Within r²SCAN ΔSCF, the F_O–Ga_Sn center in rutile SnO2 (charge 0, atom: F with 2 Sn at 2.14 to 2.16 Å, 1 Ga at 2.29 Å and 1 O at 2.59 Å, part of the defect) (remark: such values missed their lab check, which had only other elements) is found to have a F 1s BE shift referenced to the fluorine-on-oxygen defect with charge +1 of -0.82 eV, a F 1s BE shift due to initial-state effects, relative to the F-on-O defect at q = +1 of -0.85 eV and a core-hole screening contribution to the F 1s binding-energy shift with respect to substitutional F_O with charge +1 of 0.03 eV.

Within r²SCAN+rVV10//rev-vdW-DF2, the decomposition of adsorbed acetylacetonate to CH3C(O)CHC(CH2)O* and H* over Ni(111) (acac: acetylacetonate) (remark: not checked against measurements) is found to have a reaction energy relative to isolated adsorbed species, without coadsorbate interactions of -0.11 eV.

the gas-phase reaction InEt3 + H2O → InEt2(OH) + C2H6 was studied in PBE0-D3(BJ) (remark: not checked against measurements), where its ΔH_298K for the reaction equals -74.8 kJ mol⁻¹ and its reaction entropy at a temperature of 298 K and a pressure of 1 bar equals 2 J/(mol K).

Al(CH3)Cl2 adsorbed on Al/Sc-terminated Al3Sc(111) was studied in optB88-vdW//rev-vdW-DF2 (remark: the same calculation in rev-vdW-DF2 missed its lab check on binding energies), where its harmonic ΔG_ads at 200 °C, 10 Pa equals -0.46 eV, its harmonic ΔG_ads at 300 °C, 10 Pa equals -0.21 eV and its harmonic ΔG_ads at 400 °C, 10 Pa equals 0.04 eV.

The Fe_Si defect in α-quartz SiO2 (P3221) (total magnetization (μB): 5 for q = -1, 4 for q = -2) was studied in r2SCAN meta-GGA (remark: such values missed their lab check), where its relaxation energy in charge state -1, from the equilibrium geometry of charge state -2 equals 1.18 eV, its HR factor, q = -1, starting at the q = -2 geometry equals 28, its effective vibrational energy ħΩ of the charge -1 state along the -1/-2 configuration coordinate equals 34 meV, its relaxation energy in charge state -2, from the equilibrium geometry of charge state -1 equals 0.98 eV, its HR factor, q = -2, starting at the q = -1 geometry equals 24 and its effective vibrational energy ħΩ of the charge -2 state along the -1/-2 configuration coordinate equals 31 meV.

A C atom (bonded to 3 H and N; one of 8 alike) of intact adsorbed Sn(NMe2)4 on a-Si3N4 with 4.3 NH2/nm² and 4.3 NH/nm² (coverage = 0.86/nm2) was studied in r²SCAN+rVV10 (remark: one small patch, and a learned potential made the glass; the surface is metastable, as it has a lower form; partly dissociated, with a bond stretched by over 18%; a bond of the surface opens), where its C-H bond length (min) equals 1.09 Å, its maximum C–H bond length equals 1.10 Å, its r(C-N) equals 1.46 Å and its Δz above the uppermost heavy atom of the adsorbate-free surface equals 1.8 Å.

Within rev-vdW-DF2, H at a subsurface interstitial site of W(110) (H areal density 1.8 nm⁻², energetically preferred site between 2.15 and 4.3 Å deep) is found to have a height of the hydrogen atom over the uppermost atoms of the pristine surface of -3.82 Å, a d_min(H–W) of 1.84 Å and a Bader charge on H of -0.50 e.

rutile TiO2 with 1 Pb for Ti and 2 interstitial H in 8 formula units (lowest arrangement found, stress-free, space group Cm) was studied in DD-PBE0 on r²SCAN+rVV10 geometries (remark: not checked against measurements), where its calculated bandgap equals 3.0 eV.

A surface Al atom (bonded to 4 O and F, and to O of the adsorbate; 1.7 Å below the adsorbate-free surface's top heavy atom) beside intact adsorbed acetic acid on amorphous Al2O3 with 7.2 F atoms/nm² (coverage = 0.90/nm2) was studied in r²SCAN on r²SCAN+rVV10 geometries (remark: one small patch, and a learned potential made the glass; the surface is metastable, as it has a lower form), where its ground-state QTAIM charge of Al equals 2.53 e and its final-state partial charge on Al from Bader analysis, including the charge of the core hole equals 3.00 e.

The etch step SF6(g) → F (on 1 Pd) + F (on 3 Pd) + SF4 (on 1 Pd), where the SF4 is held only through its F, with no bond from its S to the surface (SF6 breaking its S-F bond) on pristine Pd(111) surface (1.05 nm² surface cell) was studied in r²SCAN+rVV10 (remark: r2SCAN+rVV10's magnetism here may be an artefact), where its ZPVE correction to the activation barrier from the adsorbed state equals -0.16 eV, its ΔZPE of the transition state relative to the separated reactants equals -0.16 eV, its zero-point correction to the adsorption energy before reaction equals 0 eV and its ZPVE correction to ΔE_rxn (product relative to separated reactants) equals -0.17 eV.

The reaction Hf(NMe2)4 → HfC8H24N4(H)* (in which the surface's O-H bond parts, with what it took from the surface in brackets; Hf(NMe2)4 = tetrakis(dimethylamido)hafnium) at a full inhibitor layer of trimethoxy(phenyl)silane (bound by SiPh(OMe)3 + H* → SiC8H11O2* + CH4O; 2.5 per nm²), less one molecule per cell, on amorphous HfO2 film surface with an areal OH density of 6.7/nm² (1.19 nm² supercell) was studied in HSE06-D3(BJ)//r²SCAN+rVV10 (remark: not checked against measurements; one patch of a glass that a learned potential made; the reference layer relaxed to a lower form), where its energy of the transition state with respect to the separated reactants equals -0.44 eV, its activation energy E_a referenced to the adsorbed state equals 0.61 eV and its shift of the transition-state energy by the inhibitor, inhibited less uninhibited surface, each at its best site equals 2.04 eV.

Within r2SCAN meta-GGA, an O atom (bonded to 3 In and 1 Zn; 3.38 Å from the defect) at an O vacancy holding one H (charge -1; as H on metal; the missing O was bonded to 1 In, 1 Ga and 1 Zn; nearest metals In at 1.7 Å, Zn at 1.8 Å, Ga at 2.3 Å, In at 3.7 Å and In at 4.2 Å) in low-density non-crystalline InGaZnO4 (mass density 4.75 g/cm³) (remark: such values missed their lab check; a learned potential made the glass; metals trap two of the electrons, and in HSE06 such forms are almost never as stable as charge +1) is found to have a NQCC C_Q for ¹⁷O of 2.35 MHz and a quadrupolar asymmetry parameter η_Q of 0.84.